formula  system  theory  remark  core-level As 3d5/2 binding energy (from the vacuum level of the adsorbate-free surface, calibrated to one measured line) [eV]
GaAs(110) (clean surface)  surface As atom (bonded to 3 Ga, and to W of the adsorbate; 0.3 Å below the adsorbate-free surface's top heavy atom) beside the adsorbed product of the step WF6 → WF5* + F*, coverage 0.74 × 10¹⁴ cm⁻²  r2SCAN ΔSCF on r2SCAN+rVV10 geometries  its lab check passed, but had no case like this; its calibration, in a metal, may not carry over; the product may have lower forms; less sure, as electrons probably drifted into a level that the hole pulls down  45.91